Calculated properties

[r²SCAN] diffusion of the Ni self-interstitial along the Σ5 (210)[001] symmetric tilt grain boundary in fluorite NiSi2 (remark: not checked against measurements): E_segr vs the same defect in bulk NiSi₂ (<0 = bound) = -2.50 eV
[GGA-PBEsol] diffusion of the Si vacancy along the coincidence interface of Si-terminated NiSi2(111) with Ti-terminated TiN(111), matched at 7:12 surface cells, rotated by 10.9°, TiN strained by -2.8% and -2.8% (remark: the same calculation in r2SCAN missed its lab check; an idealized interface): E_segr vs the same defect in bulk NiSi₂ (<0 = bound) = 0.04 eV